an O vacancy with added 2 F near the interface of amorphous ZrO2 on amorphous Al2O3, 0.1 Å into the amorphous Al2O3 from interface 1 | r2SCAN (remark: one site in one model; one charge is only metastable; the glass itself may hold the carrier; a nearby site is lower; a lower state of another sort isn't counted; includes a wider rearrangement of the stack; involves a charge at which the stack's own anions bond to each other; its depth differs with its charge; the same calculation in HSE06 missed its lab check) | transition level above valence band of amorphous ZrO2 (+2/+1) -0.01 eV